Compound	Symmetry	Functional	Result	expt.
Ba2SrY2Cu2PtO10	C2/m	r2SCAN meta-GGA	∂E_g/∂p 2.5 meV/GPa; calculated bandgap volume deformation potential α_V -0.28 eV; calculated volume deformation potential of the minimum direct band gap 0.00 eV; logarithmic volume derivative of the magnetic moment 0.05; bulk modulus 111 GPa	-
GaIn₂Cu₃Se₆	C2	r2SCAN meta-GGA	∂E_g/∂p 51.3 meV/GPa; calculated bandgap volume deformation potential α_V -3.27 eV; calculated volume deformation potential of the minimum direct band gap -3.27 eV; bulk modulus 63.8 GPa	-
GeSi	P-6m2	r2SCAN meta-GGA	∂E_g/∂p 0.8 meV/GPa; calculated bandgap volume deformation potential α_V -0.07 eV; calculated volume deformation potential of the minimum direct band gap -3.13 eV; bulk modulus 84.4 GPa	-
LiGaSi	F-43m	r2SCAN meta-GGA	∂E_g/∂p -21.0 meV/GPa; calculated bandgap volume deformation potential α_V 1.39 eV; bulk modulus 66.3 GPa	-
cubic antiperovskite PbCa₃O	-	r2SCAN meta-GGA	∂E_g/∂p -22.4 meV/GPa; calculated bandgap volume deformation potential α_V 1.30 eV; calculated volume deformation potential of the minimum direct band gap 1.30 eV; bulk modulus 58.0 GPa	-
IrSnCuS₄	Imma	r2SCAN meta-GGA	∂E_g/∂p 12.9 meV/GPa; calculated bandgap volume deformation potential α_V -1.23 eV; calculated volume deformation potential of the minimum direct band gap -1.53 eV; bulk modulus 95.5 GPa	-
kappa-Ga2O3	Pna21	r2SCAN meta-GGA	∂E_g/∂p 42.5 meV/GPa; calculated bandgap volume deformation potential α_V -8.54 eV; calculated volume deformation potential of the minimum direct band gap -8.54 eV; bulk modulus 201 GPa	Ga2O3 (β, C2/m): bulk modulus = 185 GPa (Voigt average from measured single-crystal stiffnesses)
C₂₄H₃₁BN₉Tl	R3m	r2SCAN+rVV10	∂E_g/∂p -125 meV/GPa; calculated bandgap volume deformation potential α_V 1.52 eV; calculated volume deformation potential of the minimum direct band gap 1.52 eV; bulk modulus 12.2 GPa	-
TlSbF₄	P2₁/c	r2SCAN meta-GGA	∂E_g/∂p 8.4 meV/GPa; calculated bandgap volume deformation potential α_V -0.15 eV; calculated volume deformation potential of the minimum direct band gap 1.22 eV; bulk modulus 18.0 GPa	-
AuSnSbTe3	P21/m	r2SCAN+rVV10	∂E_g/∂p -61.0 meV/GPa; calculated bandgap volume deformation potential α_V 1.87 eV; calculated volume deformation potential of the minimum direct band gap 0.71 eV; bulk modulus 30.6 GPa	-
Pb₃SI₃Br	P2₁/m	r2SCAN+rVV10	∂E_g/∂p -51.9 meV/GPa; calculated bandgap volume deformation potential α_V 1.18 eV; calculated volume deformation potential of the minimum direct band gap 1.60 eV; bulk modulus 22.6 GPa	-
SrBaSiSe₄	P2₁/m	r2SCAN+rVV10	∂E_g/∂p -26.1 meV/GPa; calculated bandgap volume deformation potential α_V 0.82 eV; calculated volume deformation potential of the minimum direct band gap 0.82 eV; bulk modulus 31.3 GPa	-
tribarium tungstate	P1̄	r2SCAN meta-GGA	∂E_g/∂p 11.5 meV/GPa; calculated bandgap volume deformation potential α_V -0.93 eV; calculated volume deformation potential of the minimum direct band gap -1.55 eV; bulk modulus 81.4 GPa	-
ZnMgS₂	I4̄2d	r2SCAN meta-GGA	∂E_g/∂p 72.0 meV/GPa; calculated bandgap volume deformation potential α_V -4.92 eV; calculated volume deformation potential of the minimum direct band gap -4.92 eV; bulk modulus 68.4 GPa	-
Ba3Ir2O9	R-3c	r2SCAN meta-GGA	∂E_g/∂p -13.2 meV/GPa; calculated bandgap volume deformation potential α_V 1.02 eV; calculated volume deformation potential of the minimum direct band gap 1.02 eV; logarithmic volume derivative of the magnetic moment 0.23; bulk modulus 77.3 GPa	-
NaCrGe2O6	C2/c	r2SCAN+U	∂E_g/∂p 32.7 meV/GPa; calculated bandgap volume deformation potential α_V -3.05 eV; logarithmic volume derivative of the magnetic moment 0.08; bulk modulus 93.4 GPa	-
HfFeCl₆	C2/c	r2SCAN+U+rVV10	∂E_g/∂p -53.1 meV/GPa; calculated bandgap volume deformation potential α_V 0.87 eV; calculated volume deformation potential of the minimum direct band gap 0.70 eV; logarithmic volume derivative of the magnetic moment 0.00; bulk modulus 16.3 GPa	-
Cu6SnO8	Fm-3m	r2SCAN meta-GGA	∂E_g/∂p 2.5 meV/GPa; calculated bandgap volume deformation potential α_V -0.38 eV; calculated volume deformation potential of the minimum direct band gap -0.38 eV; logarithmic volume derivative of the magnetic moment 0.40; bulk modulus 151 GPa	-
CsBe₂HP₂O₈	P1̄	r2SCAN meta-GGA	∂E_g/∂p 114 meV/GPa; calculated bandgap volume deformation potential α_V -6.18 eV; calculated volume deformation potential of the minimum direct band gap -6.35 eV; bulk modulus 54.0 GPa	-
AgSnS₂O₈	R3̄	r2SCAN meta-GGA	∂E_g/∂p 1.4 meV/GPa; calculated bandgap volume deformation potential α_V -0.06 eV; calculated volume deformation potential of the minimum direct band gap -0.16 eV; logarithmic volume derivative of the magnetic moment 0.08; bulk modulus 41.5 GPa	-
Y7FeCl12	R-3	r2SCAN+rVV10	∂E_g/∂p 31.0 meV/GPa; calculated bandgap volume deformation potential α_V -0.57 eV; bulk modulus 18.5 GPa	-
AlAgCaF₆	P3̄1c	r2SCAN meta-GGA	∂E_g/∂p 7.8 meV/GPa; calculated bandgap volume deformation potential α_V -0.51 eV; calculated volume deformation potential of the minimum direct band gap -0.51 eV; bulk modulus 65.5 GPa	-
PbRbPS₄	P2₁2₁2₁	r2SCAN+rVV10	∂E_g/∂p -57.2 meV/GPa; calculated bandgap volume deformation potential α_V 1.12 eV; bulk modulus 19.5 GPa	-
CsLiPaTe3	P21/m	r2SCAN+rVV10	∂E_g/∂p -34.5 meV/GPa; calculated bandgap volume deformation potential α_V 0.67 eV; calculated volume deformation potential of the minimum direct band gap 0.62 eV; logarithmic volume derivative of the magnetic moment 0.14; bulk modulus 19.4 GPa	-
Ta₂CaN₄	Cmcm	r2SCAN meta-GGA	∂E_g/∂p -15.6 meV/GPa; calculated bandgap volume deformation potential α_V 3.33 eV; calculated volume deformation potential of the minimum direct band gap 2.84 eV; bulk modulus 213 GPa	-
Bi5Fe2O12	C2/m	r2SCAN+U	∂E_g/∂p 13.3 meV/GPa; calculated bandgap volume deformation potential α_V -1.77 eV; calculated volume deformation potential of the minimum direct band gap -1.84 eV; logarithmic volume derivative of the magnetic moment 0.07; bulk modulus 133 GPa	-
Al₂Ag₂Te₃S	C2	r2SCAN+rVV10	∂E_g/∂p 55.2 meV/GPa; calculated bandgap volume deformation potential α_V -2.80 eV; calculated volume deformation potential of the minimum direct band gap -2.80 eV; bulk modulus 50.8 GPa	-
C₈H₈Br₂CdN₂S₂	P1̄	r2SCAN+rVV10	∂E_g/∂p -92.8 meV/GPa; calculated bandgap volume deformation potential α_V 1.20 eV; calculated volume deformation potential of the minimum direct band gap 0.98 eV; bulk modulus 12.9 GPa	-
Y₁₁La₅O₂₄	P1	r2SCAN meta-GGA	∂E_g/∂p 12.8 meV/GPa; calculated bandgap volume deformation potential α_V -1.75 eV; calculated volume deformation potential of the minimum direct band gap -2.71 eV; bulk modulus 136 GPa	-
HfCrPtO₆	P4₂nm	r2SCAN meta-GGA	∂E_g/∂p 8.4 meV/GPa; calculated bandgap volume deformation potential α_V -2.03 eV; calculated volume deformation potential of the minimum direct band gap -2.03 eV; logarithmic volume derivative of the magnetic moment 1.14; bulk modulus 241 GPa	-
Ni4Nb2O9	Pbcn	r2SCAN+U	∂E_g/∂p 5.7 meV/GPa; calculated bandgap volume deformation potential α_V -1.03 eV; calculated volume deformation potential of the minimum direct band gap -0.37 eV; logarithmic volume derivative of the magnetic moment 0.09; bulk modulus 180 GPa	-
PtSrGeO₅	C2/c	r2SCAN meta-GGA	∂E_g/∂p 11.1 meV/GPa; calculated bandgap volume deformation potential α_V -1.28 eV; calculated volume deformation potential of the minimum direct band gap -1.64 eV; bulk modulus 115 GPa	-